First-principles data

Q: What does r2SCAN+D3(BJ) give for ZrTiSe₆ (Pm)?
A: The density is 5.578 g/cm³, the mean distance to the nearest neighbour is 2.497 Å, the lattice constant a is 5.375 Å, the lattice constant b is 3.656 Å, the lattice constant c is 9.368 Å and the β of the conventional cell is 97.54 °.

Q: What does PBEsol give for NaLiTe (F4̄3m)?
A: The density is 3.177 g/cm³, the mean distance to the nearest neighbour is 2.990 Å, the mean distance from Li to its 4 nearest neighbours is 2.990 Å and the mean distance from Na to its 4 nearest neighbours is 2.990 Å.

Q: What does r2SCAN give for rock-salt hafnium carbide (Fm3̄m) (under uniaxial strain of +1% in the [110] direction)?
A: The density is 12.58 g/cm³, the mean distance to the nearest neighbour is 2.316 Å, the shortest distance from Hf to its first shell of neighbours is 2.316 Å, the longest distance from Hf to its first shell of neighbours is 2.330 Å and the mean transverse strain is -0.186 %.
Experimentally, unstrained HfC (rocksalt, Fm-3m) has a density of 12.3 g/cm³ (298 K).

Q: What does r2SCAN give for hafnium diarsenide (P4/nmm)?
A: The density is 9.631 g/cm³, the mean distance to the nearest neighbour is 2.746 Å, the lattice constant a is 3.741 Å, the lattice constant c is 8.091 Å and the mean distance from the As site to its first shell of neighbours is 2.776 Å.

Task: estimate the r2SCAN result for GaAl₂B₂Sb₅ (R3m).
Answer: density 5.069 g/cm³, mean distance to the nearest neighbour 2.450 Å, lattice constant a 4.102 Å, lattice constant c 50.87 Å and mean distance from the Sb site to its first shell of neighbours 2.519 Å

Q: What does r2SCAN give for CsBiSeS (Cm)?
A: The density is 5.771 g/cm³, the mean distance to the nearest neighbour is 3.039 Å, the lattice constant a is 7.372 Å, the lattice constant b is 12.75 Å, the lattice constant c is 8.676 Å and the β of the conventional cell is 106.5 °.

Q: What does r2SCAN give for Hf₃Zr₃As₃PN₂ (Cm)?
A: The density is 9.024 g/cm³, the mean distance to the nearest neighbour is 2.429 Å, the lattice constant a is 6.115 Å, the lattice constant b is 10.59 Å, the lattice constant c is 6.536 Å and the β of the conventional cell is 108.2 °.

Q: What does r2SCAN give for Pb₃Ge₅ (Pmm2)?
A: The density is 6.953 g/cm³, the mean distance to the nearest neighbour is 2.591 Å, the lattice constant a is 4.232 Å, the lattice constant b is 8.773 Å, the lattice constant c is 6.334 Å and the mean distance from the Pb site to its 4 nearest neighbours is 2.815 Å.

Task: estimate the r2SCAN result for Y₄As₃S (Cmmm).
Answer: density 5.336 g/cm³, mean distance to the nearest neighbour 2.873 Å, lattice constant a 8.137 Å, lattice constant b 11.50 Å, lattice constant c 4.073 Å and mean distance from Y to its 6 nearest neighbours 2.878 Å

Task: estimate the HSE06 result for MgIn₂SiO₆ (R3̄).
Answer: density 6.158 g/cm³, mean distance to the nearest neighbour 1.882 Å, lattice constant a 5.223 Å, lattice constant c 12.95 Å and mean distance from In to its 3 nearest neighbours 2.075 Å

Task: estimate the r2SCAN result for Ba₂AgN (R3m).
Answer: density 5.677 g/cm³, mean distance to the nearest neighbour 2.948 Å, lattice constant a 4.037 Å, lattice constant c 24.65 Å and mean distance from the N site to its 6 nearest neighbours 2.767 Å

Task: estimate the r2SCAN result for Hg₂SnGeAsP₃ (P1).
Answer: density 6.411 g/cm³, mean distance to the nearest neighbour 2.433 Å, lattice constant a 5.865 Å, lattice constant b 5.891 Å, lattice constant c 7.038 Å and mean distance from P to its 4 nearest neighbours 2.501 Å

Task: estimate the r2SCAN result for Cr₃MoRu₂ (R3̄m).
Answer: density 9.721 g/cm³, mean distance to the nearest neighbour 2.513 Å, lattice constant a 4.739 Å, lattice constant c 11.96 Å, mean distance from Cr to its 6 nearest neighbours 2.386 Å and mean distance from Mo to its 6 nearest neighbours 2.418 Å

Task: estimate the r2SCAN result for CuZnGa (P6̄2m).
Answer: density 7.943 g/cm³, mean distance to the nearest neighbour 2.566 Å, lattice constant a 7.121 Å, lattice constant c 2.837 Å and mean distance from the Cu site to its 11 nearest neighbours 2.642 Å

Task: estimate the r2SCAN result for Co₂AlGe (P4/mmm).
Answer: density 7.824 g/cm³, mean distance to the nearest neighbour 2.466 Å, lattice constant a 4.005 Å, lattice constant c 2.878 Å and mean distance from the Ge site to its 8 nearest neighbours 2.466 Å

Task: estimate the r2SCAN result for NaGaH (R3̄m).
Answer: density 3.058 g/cm³, lattice constant a 4.449 Å, lattice constant c 17.81 Å and mean distance from the Na site to its 4 nearest neighbours 2.506 Å

Task: estimate the PBEsol result for Heusler TaNi₂Ga.
Answer: density 11.87 g/cm³, mean distance to the nearest neighbour 2.557 Å, lattice constant a 5.905 Å and mean distance from the Ta site to its 8 nearest neighbours 2.557 Å
When TaNi2Ga (Fm-3m) is measured, a = 5.933 Å (Cu2MnAl type).

Task: estimate the HSE06 result for beta-cristobalite aluminum phosphate (F4̄3m).
Answer: density 1.931 g/cm³, mean distance to the nearest neighbour 1.551 Å, lattice constant a 7.486 Å and mean distance from the P site to its 4 nearest neighbours 1.517 Å
Measurements on it find a = 7.21 Å (high-cristobalite, high-temperature form). Measurements on AlPO4 (phase not stated) find a density of 2.57 g/cm³ (single crystal).

Task: estimate the r2SCAN result for SrCa₂Cu (P4mm).
Answer: density 2.795 g/cm³, mean distance to the nearest neighbour 3.307 Å, lattice constant a 3.760 Å, lattice constant c 9.721 Å and mean distance from the Cu site to its 8 nearest neighbours 3.186 Å

Q: What does PBEsol give for Cu₂CrScO₄ (C2/m)?
A: The density is 5.150 g/cm³, the mean distance to the nearest neighbour is 1.874 Å, the lattice constant a is 5.327 Å, the lattice constant b is 3.091 Å, the lattice constant c is 11.28 Å and the β of the conventional cell is 90.10 °.

Task: estimate the r2SCAN result for Ca₂La₂AlGa₃Si₄ (Cm).
Answer: density 4.389 g/cm³, mean distance to the nearest neighbour 2.659 Å, lattice constant a 19.33 Å, lattice constant b 4.145 Å, lattice constant c 7.182 Å and β of the conventional cell 111.8 °

Q: What does r2SCAN give for SrMg2SbBi (P3m1)?
A: The density is 4.967 g/cm³, the mean distance to the nearest neighbour is 3.003 Å, the lattice constant a is 4.768 Å, the lattice constant c is 7.929 Å and the mean distance from the Sr site to its 6 nearest neighbours is 3.422 Å.

Q: What does r2SCAN give for lithium calcium borate (P1̄)?
A: The density is 2.647 g/cm³, the mean distance to the nearest neighbour is 1.612 Å, the lattice constant a is 5.003 Å, the lattice constant b is 5.199 Å, the lattice constant c is 6.265 Å and the mean distance from the Ca site to its 5 nearest neighbours is 2.365 Å.

Q: What does r2SCAN give for Ag₃NbS₄ (P4̄3m)?
A: The density is 4.077 g/cm³, the mean distance to the nearest neighbour is 2.414 Å, the lattice constant a is 6.054 Å and the mean distance from the Ag site to its 4 nearest neighbours is 2.541 Å.

Task: estimate the PBEsol result for AgLa₂Y (P4/mmm).
Answer: density 6.847 g/cm³, mean distance to the nearest neighbour 3.349 Å, lattice constant a 5.616 Å, lattice constant c 3.649 Å and mean distance from the Ag site to its 14 nearest neighbours 3.569 Å

Q: What does PBEsol give for Ce₂PdZnO₆ (R3̄)?
A: The density is 7.531 g/cm³, the mean distance to the nearest neighbour is 2.078 Å, the lattice constant a is 5.687 Å, the lattice constant c is 12.94 Å and the mean distance from the Ce site to its 3 nearest neighbours is 2.187 Å.

Task: estimate the PBEsol result for CaSWO6 (P3).
Answer: density 4.861 g/cm³, mean distance to the nearest neighbour 1.734 Å, lattice constant a 5.253 Å, lattice constant c 5.032 Å and mean distance from the Ca site to its 9 nearest neighbours 2.669 Å

Task: estimate the HSE06+D3 result for YOI (Pmmn).
Answer: density 4.702 g/cm³, mean distance to the nearest neighbour 2.499 Å, lattice constant a 3.925 Å, lattice constant b 4.160 Å, lattice constant c 10.03 Å and mean distance from the O site to its 4 nearest neighbours 2.265 Å

Task: estimate the r2SCAN result for Hg₂Al (Cmmm).
Answer: density 10.59 g/cm³, mean distance to the nearest neighbour 2.871 Å, lattice constant a 5.317 Å, lattice constant b 12.57 Å, lattice constant c 4.019 Å and mean distance from the Hg site to its 12 nearest neighbours 3.217 Å

Task: estimate the r2SCAN result for NaLi₂Se₈S (Imm2).
Answer: density 3.997 g/cm³, mean distance to the nearest neighbour 2.421 Å, lattice constant a 7.193 Å, lattice constant b 10.73 Å, lattice constant c 7.543 Å and mean distance from Se to its nearest neighbour 2.263 Å

Q: What does r2SCAN give for HfNb₄ (R3̄m)?
A: The density is 9.748 g/cm³, the mean distance to the nearest neighbour is 2.805 Å, the lattice constant a is 4.771 Å, the lattice constant c is 14.26 Å and the mean distance from the Hf site to its 8 nearest neighbours is 2.939 Å.

Q: What does r2SCAN give for RuCu₂Al₂ (Cm)?
A: The density is 7.225 g/cm³, the mean distance to the nearest neighbour is 2.480 Å, the lattice constant a is 8.912 Å, the lattice constant b is 3.248 Å, the lattice constant c is 6.255 Å and the β of the conventional cell is 134.3 °.